TaSiC2 (R3m, no. 160) by PBEsol -> lattice parameter a 3.188 Å, c 16.56 Å, crystallographic density Dx 7.966 g cm⁻³, mean nearest-neighbor separation 1.955 Å, minimum atomic pair distance r_min 1.916 Å
L11 NiCu, (10-10) slab, t_film = 5.0 Å by LDA -> density of states N(E) averaged over approximately EF ± 0.2 eV 1.308 states/eV per atom
IrPtCo2Ni4Si8 (Cm) by PBE -> density of states N(E) averaged over approximately EF ± 0.4 eV 0.305 states/eV per atom
ZnSnCTe (I212121, no. 24), Sb_Sn defect, 25% Sb-doped, -1% (001) epitaxial strain ({001} in tetragonal indexing) by PBE -> lattice parameter a 5.321 Å, lattice parameter b 5.438 Å, c 12.30 Å, ⟨d⟩ from the doped site to its 2 NNs 2.225 Å, change in average atomic volume 0.941 %
rhombohedral perovskite cesium germanium bromide, (11-20) slab, t_film = 4.0 Å by PBE0@PBE -> ionization potential (IP) 6.67 eV
Ta2NbC3 (Immm, no. 71), (001) slab, t_film = 9.4 Å by LDA (remark: doubtful: it includes the strain energy of another functional's geometry) -> E_surf 3.98 J/m²
ordered Hf0.6Zr0.4N (R-3m, no. 166) by AM05 -> density of states N(E) averaged over approximately EF ± 0.4 eV 0.296 states/eV per atom
ordered Ga0.2Al0.8P (I-4m2, no. 119) by MACE-MPA-0+D3(BJ) (machine-learned potential) -> heat of formation -0.55 eV/atom
BiCrO3 (bismuth chromite) (R32, no. 155) by PBE -> calculated bandgap energy 0.36 eV [experiment: BiCrO3 (C2/c): band gap = 2.7 eV (approximate value)]
HfPtS2Se2 (Pm, no. 6), 2D sheet, layer count 1 by HSE06@PBE (remark: doubtful) -> electron affinity χ 4.97 eV
MgCd2Zn3O6 (Cm, no. 8) by PBEsol -> volume 13.1 Å³/atom
ordered TlCl0.5Br0.5 (R-3m, no. 166), (11-20) slab, t_film = 9.1 Å by HSE06 -> ionization potential (IP) 6.00 eV
Nb3VC2N2 (P-6m2) by PBE -> density of states N(E) averaged over approximately EF ± 0.4 eV 0.477 states/eV per atom
TaVC (P3m1, no. 156), (11-20) slab, t_film = 4.5 Å by PW91 (remark: doubtful: it includes the strain energy of another functional's geometry) -> E_surf 3.23 J/m²
Tl2Ga2SeTeS2 (Pma2, no. 28) by r²SCAN -> orientationally averaged effective hole mass (harmonic average) 0.494 m_e
tetragonal perovskite lead titanate, v_Pb (q = 0) defect, 30-atom host supercell, chemical potentials taken from the elemental phases by PBEsol -> defect formation enthalpy ΔHf 4.13 eV
Hf5SiN8 (F-43m, no. 216), Si_N (q = 0) defect (next to 4 Hf), 28-atom host supercell, chemical potentials taken from the elemental phases by PET-OMat-S (machine-learned potential) -> defect formation enthalpy ΔHf 5.15 eV
ordered Na0.5Li0.5O2 (P2/m, no. 10), (110) slab, t_film = 10.2 Å by PBEsol -> mean nearest-neighbor separation 1.621 Å, extent of the slab's atomic coordinates along the surface normal 8.537 Å, minimum atomic pair distance r_min 1.341 Å
LiCrPBr (P3m1, no. 156), S_Br defect, 1/9 substitution by PET-OMat-S (machine-learned potential) -> ΔE_sub 0.05 eV
TiNbCN (P3m1, no. 156), (11-20) slab, t_film = 5.9 Å by vdW-DF-cx -> E_vac − EF 3.40 eV
ordered Sn0.2Si0.8C (R3m, no. 160), v_Si (q = 0) defect (site 2 of 4), 30-atom host supercell, chemical potentials taken from the elemental phases by r²SCAN (remark: doubtful: it includes the strain energy of another functional's geometry) -> defect formation enthalpy ΔHf 7.44 eV
CoCuAl2 (Pmn21, no. 31) by PET-OMat-S (machine-learned potential) -> bulk elastic modulus 138 GPa
m-zirconia, (100) slab, t_film = 10.1 Å by r²SCAN -> E_surf 1.72 J/m² [experiment: ZrO2 (monoclinic, P21/c): mean surface energy = 2.9 J/m² (surface enthalpy, hydrated surface, averaged over facets, calorimetry on nanoparticles)]
Ag2AlInCl8 (P-1, no. 2) by PBE+D3(BJ) -> electron band mass 0.58 m_e